Simulation summary

An O atom (bonded to 2 In and 1 Ga; 3.32 Å from the defect) at an O vacancy (charge 0; the missing O was bonded to 1 In and 2 Zn; nearest metals Zn at 1.7 Å, Zn at 1.8 Å, In at 1.8 Å, In at 3.2 Å and Ga at 3.5 Å) in amorphous multicomponent oxide with In, Ga and Zn cations in a mole ratio of 3:1:2 was studied in r2SCAN meta-GGA (remark: such values missed their lab check; a learned potential made the glass), where its electric quadrupole coupling constant C_Q of the O-17 nucleus equals 4.67 MHz and its quadrupolar asymmetry parameter ηQ equals 0.19.
Within HSE06 hybrid DFT, an O atom (bonded to 3 Al at 1.73 to 1.87 Å; 4.8 Å from the defect's centre; 4.2 Å into the amorphous Al2O3 from the interface) at an O vacancy (charge 0; 3.1 Å into the amorphous Al2O3 from the interface) in a stack of amorphous HfO2 on amorphous Al2O3 (remark: one small model of the interface) is found to have an IAO partial charge on O in the ground state of -0.91 e.
Within HSE06 hybrid DFT, the B_Si-N_O associate in sinoite (disilicon dinitride oxide) (charge -1, spin 1/2, about C1 symmetry, nucleus: N with 3 Si at 1.71 to 1.74 Å, 2.72 Å from the atom with the most spin) is found to have a p-projected spin magnetization within the atom's PAW sphere of 0.024 electrons.
Within ωB97X-D3(BJ), the reactant-side complex (gas-phase ligand exchange, MoO(CH3)2Cl2 + Al(CH3)3 → MoO(CH3)3Cl + Al(CH3)2Cl) (spin singlet) is found to have an Al–Cl separation for the bond created by the reaction of 2.59 Å and a MBO(Al–Cl) for the bond formed during the reaction of 0.26.
polar orthorhombic (Pca21) HfO2 with La on 6.25% of the cation sites and Ta on 6.25% of the cation sites (clamped to the polar phase's (001) plane at +2% biaxial strain, in its own lowest orientation, one quasi-random Hf28La2Ta2O64 cell) was studied in HSE06 on r2SCAN+rVV10 geometries (remark: not checked against measurements), where its theoretical VBM–CBM gap (counting any defect levels) equals 5.3 eV.
Within HSE06 hybrid DFT, the Fe_Ga-Hf_Ga associate in β-gallium oxide (charge +1, spin 5/2, on the Ga site with 6 O at a mean 2.00 Å and the Ga site with 6 O at a mean 2.00 Å, about C1 symmetry, nucleus: Fe with 6 O at 1.92 to 2.18 Å, part of the defect and with the most spin) (remark: transition-metal guests' couplings missed their lab check; the orbital term is left out, and may be large) is found to have an isotropic component of the ⁵⁷Fe A tensor of -20.9 MHz and an anisotropic ⁵⁷Fe hyperfine coupling constant b (A∥ = a + 2b) of 0.08 MHz.
Within r2SCAN+rVV10 with PBEsol's Born charges and ε∞, an anatase TiO2/HfO2 (100) superlattice (2 and 1 cation planes in turn, stress-free, space group Imma, the ideal anatase cell's axes, single domain at 0 K and fixed strain) (remark: this method missed its lab check; functionals give different space groups) is found to have an average total (electronic + ionic) dielectric constant of 54.5, an out-of-plane static relative permittivity of 48.9, a static dielectric tensor component εaa of 48.9, a b-axis static dielectric constant of 90.5 and a static dielectric constant along c of 24.2.
Within optB88-vdW on rev-vdW-DF2 geometries, an ordered monolayer of the carboxylic acid C7H5F9O2 (R-COOH → RCOO* + ½ H2, R = 1H,1H,2H,2H-perfluorohexyl) on clean Ir(111) (remark: not checked against measurements; a thicker slab probably binds a little more strongly; a small difference, which magnifies errors) is found to have a reaction energy per additional molecule as coverage goes from 2.24 to 2.62 nm⁻² (negative if favourable) of -1.9 eV and a reaction energy per additional molecule as coverage goes from 2.62 to 3.14 nm⁻² (negative if favourable) of -1.6 eV.
Within RPBE//r2SCAN+rVV10, the reaction Cl* → Cl(g) (desorption of a radical) at a surface C atom on otherwise H-covered 2×1 surface of diamond(001) (H on an adjacent C, 1.01 nm² surface cell) (remark: not checked against measurements) is found to have a desorption reaction energy of 3.40 eV.
the polar Pca2₁ phase of Hf0.5Zr0.5O2 with 12.5 cat.% La and compensating vacancies on 3.12% of O sites ((111) epitaxial film, biaxial strain of 0%, alloy modelled by one Hf14Zr14La4O62 SQS, spatially uniform switching by oxygen transit through the metal planes, via Pbcm) was studied in r2SCAN+rVV10 (remark: includes an atom's hop to another site), where its average anion displacement relative to the cations equals 0.815 Å and its effective charge of an anion over its travel equals -2.01 e.
Within RPBE//r2SCAN+rVV10, the reaction NH2(surface) + 1/2 F2(g) → F(surface) + 1/2 N2(g) + H2(g) on partially F-exchanged GaN(10-10) (4.1 NH2 per nm² replaced by F), originally with one NH2 on each top Ga and one H on each top N (lateral cell area of 0.99 nm²) (remark: not checked against measurements) is found to have a mean energy of reaction for building up this coverage from zero of -2.87 eV.
Within HSE06 hybrid DFT, the B_Ga-Ga_As associate in zinc-blende gallium arsenide (charge +1, spin 1/2, about Cs symmetry, nucleus: Ga with 1 B at 2.09 Å and 2 Ga at 2.57 Å, part of the defect and with the most spin) (remark: probably depends on the cell's size; the isotropic part lacks core polarization) is found to have an isotropic hf interaction constant a of ⁶⁹Ga of -85.3 MHz and a Ga-69 dipolar hyperfine constant A_dip (A∥ = A_iso + 2A_dip) of 77.2 MHz.